Simulation summary

PBEsol run on Si: silicon with 2 O and 1 Si added, structure a44df0 finished: E − E_start = 0.48 eV